r2SCAN predicts that ScCo2Al (space group Pmma) has a width of hyperbolic range of 0.00 eV and a mean interband ε2 from 800 to 2500 nm of 44.

r2SCAN gives Zn2Ga5Al2 (space group P-1) a width of hyperbolic range of 0.00 eV and a mean interband ε2 from 800 to 2500 nm of 91.

r2SCAN gives MgIn2Sn5 (space group Imm2) a width of hyperbolic range of 0.00 eV and a mean interband ε2 from 800 to 2500 nm of 94.

r2SCAN predicts that Hf3Zr2Rh2 (space group C2/m) has a width of hyperbolic range of 0.00 eV and a mean interband ε2 from 800 to 2500 nm of 47.

r2SCAN gives YMgPd4In2 (space group R-3m) a width of hyperbolic range of 0.00 eV and a mean interband ε2 from 800 to 2500 nm of 29.

r2SCAN predicts that Sr3Pd4Zn2 (space group C2/m) has a width of hyperbolic range of 0.00 eV and a mean interband ε2 from 800 to 2500 nm of 21.

r2SCAN gives HfTa2B6 (space group P6/mmm) a width of hyperbolic range of 0.00 eV and a mean interband ε2 from 800 to 2500 nm of 30.

r2SCAN gives ScZr3Rh12 (space group P4/mmm) a width of hyperbolic range of 0.00 eV and a mean interband ε2 from 800 to 2500 nm of 48.

r2SCAN predicts that TaNb8 (space group I4/mmm) has a width of hyperbolic range of 0.00 eV and a mean interband ε2 from 800 to 2500 nm of 9.5.

r2SCAN predicts that Ag2InSn (space group P4/mmm) has a width of hyperbolic range of 0.00 eV and a mean interband ε2 from 800 to 2500 nm of 27.

r2SCAN+rVV10 predicts that Ba2Pd (space group P63mc) has a width of hyperbolic range of 0.00 eV and a mean interband ε2 from 800 to 2500 nm of 22.

r2SCAN gives Y3MgAl2 (space group P4/mmm) a width of hyperbolic range of 0.00 eV and a mean interband ε2 from 800 to 2500 nm of 25.

r2SCAN gives YScPtCu (space group Amm2) a width of hyperbolic range of 0.00 eV and a mean interband ε2 from 800 to 2500 nm of 44.

r2SCAN predicts that SrMgNi2In4 (space group Amm2) has a width of hyperbolic range of 0.00 eV and a mean interband ε2 from 800 to 2500 nm of 37.

r2SCAN gives Y3Sc (space group Pmm2) a width of hyperbolic range of 0.00 eV and a mean interband ε2 from 800 to 2500 nm of 26.

r2SCAN predicts that LaZn2Al3 (space group C2/m) has a width of hyperbolic range of 0.00 eV and a mean interband ε2 from 800 to 2500 nm of 55.